Calculated properties

According to G0W0@ωB97X-D3(BJ)//ωB97X-D3(BJ), gaseous MoHCl2 (name: dichlorohydridomolybdenum) (remark: not checked against measurements) has an electron binding energy of occupied level 1, numbered downward from the highest with degenerate levels taken together of 9.1 eV, an electron binding energy of occupied level 2, numbered downward from the highest with degenerate levels taken together of 9.6 eV, an electron binding energy of occupied level 3, numbered downward from the highest with degenerate levels taken together of 9.9 eV, an electron binding energy of occupied level 4, numbered downward from the highest with degenerate levels taken together of 11.9 eV, an electron binding energy of occupied level 5, numbered downward from the highest with degenerate levels taken together of 12.1 eV and an electron binding energy of occupied level 6, numbered downward from the highest with degenerate levels taken together of 12.3 eV.